DFT results

With BEEF-vdW, we obtain for NiSn [P63/mmc] a lowest Γ-point phonon frequency excluding acoustic modes (imaginary reported as negative) of 126.6 cm-1.

With DFT-PBEsol, we obtain for Si7C [I-42m] (under 2.5 GPa pressure) an atomic volume of 16.7 Å³ per atom.

Calculations on ordered Hf0.2Zr0.8Se2 [P-3m1] (+1% uniaxial strain parallel to [11-20]) with rVV10 yield an atomic volume of 26.1 Å³ per atom.

Calculations on zirconium trisulfide (ZrS3) [P2_1/m] (+1% uniaxial strain parallel to [100]) with DFT (LDA) yield an atomic volume of 19.7 Å³ per atom.

With PET-MAD-S 1.6 (machine-learned potential), we obtain for lanthanum yttrium oxide (LaYO3) [P-3m1] (+2% uniaxial strain parallel to [0001]) an atomic volume of 15.1 Å³ per atom.

Calculations on SrLu2S2H4 [I4/mmm] (+1% uniaxial strain parallel to [100]) with DFT-HSE06 yield a unit cell dimension c of 18.79 Å, a calculated density of 6.340 g/cm³, a nearest-neighbor distance averaged over all atoms of 2.447 Å, a smallest first-neighbour distance of strontium of 2.402 Å, a d_max from Sr to its first coordination shell of 2.416 Å and a mean transverse strain ε_trans of -0.211 %.

With DFT-r2SCAN, we obtain for RaMgPH [P3m1] (under biaxial strain of -1% in the (0001) plane) a unit-cell parameter a of 4.423 Å, a unit cell dimension c of 5.350 Å, a calculated density of 5.173 g/cm³, a nearest-neighbor distance averaged over all atoms of 2.255 Å, a smallest first-neighbour distance of magnesium of 1.902 Å and a d_max from Mg to its first coordination shell of 1.902 Å.

Calculations on InMoO4F [C2/m] (+1.5% uniaxial strain parallel to [001]) with DFT-HSE06 yield a computed smallest direct gap of 5.551 eV.